Computed values

formula, theory, remark, "bond dissociation enthalpy, ΔH_298 [kJ mol⁻¹]"
gas-phase reaction MoOBr4 → MoBr4 + O, r2SCAN-D4//PBE0-D3(BJ), not checked against measurements, 475.8